First-principles data

r2SCAN+D3(BJ) gives Re3S3SeTe2 (Cm) a cell volume per atom of 21.0 Å³/atom. DFT (PBEsol) gives Nb3 Ta8 (#12) ((001) plane strained biaxially by -1%) a cell volume per atom of 17.5 Å³/atom. HSE06 hybrid DFT predicts that Ag1 Au1 Cu3 In1 (#164) (P-3m1 ordering, 0% unlike pairs) has a computed E_g of 0.00 eV. LAK gives L12 Pt₃Al ((111) plane strained biaxially by +1%) a cell volume per atom of 15.3 Å³/atom. DFT (PBEsol) gives Sn2Ge2Pb3 (R3m) a cell volume per atom of 33.8 Å³/atom. DFT (PBEsol) gives Ca3Ta2O3S4 (P63) a mean density of states in a window of roughly ±0.4 eV centred on E_F of 0.274 states/eV per atom, a C11 of -282.7 GPa, a C12 of 418.9 GPa, a C13 of 50.14 GPa, a C33 of 131.4 GPa and a C44 of 28.53 GPa. SevenNet-0 (machine-learned potential) predicts that Ge2 Si3 Sn1 (#119) (remark: without LO-TO splitting) has a maximum zone-center phonon frequency (no LO-TO splitting) of 384 cm⁻¹. r2SCAN+D3(BJ) predicts that S1 Se9 Sn5 (#156) has a bulk modulus B of 32 GPa. SCAN+rVV10 predicts that Ag1 O3 Ta1 (#221) has a m_h* (harmonic average over directions) of 1.599 mₑ. r2SCAN meta-GGA gives Ca2 Ni2 O5 (#123) ((110) biaxial strain, ε_∥ = +3.6%, ε_⊥ = 0) an energy relative to the unstrained structure of 29.41 meV per atom and an average of the two in-plane principal stresses (tension taken as positive) of 11.00 GPa. r2SCAN-L gives C1 Mo1 N1 Ta1 (#156) a mean density of states in a window of roughly ±0.2 eV centred on E_F of 0.277 states/eV per atom. PBEsol+DMFT predicts that RuNi3Cu4 (Cmm2) (+3.38% shear strain between [010] and [100]) has a computed E_g of 0.00 eV. DFT (PBEsol) predicts that Ir1 Mn2 O4 (#10) has a Debye temperature from elastic constants of 370.0 K. DSH predicts that triclinic tetrathiafulvalene (C₆H₄S₄) has a computed smallest direct gap of 3.922 eV. vdW-DF-cx gives Cr1 F6 Nb1 (#123) (lattice parameters set to NbMoF₆ values) a magnetization M of 0.50 μB/atom. DFT (PBEsol) gives Cu4 Hf1 Si8 Ti2 Zr1 (#107) (shear strain of +1.5% between the [110] and [001] directions) a mean density of states in a window of roughly ±0.4 eV centred on E_F of 0.400 states/eV per atom, an energy relative to the unstrained structure of 1.191 meV per atom and a stress in shear of 1.800 GPa.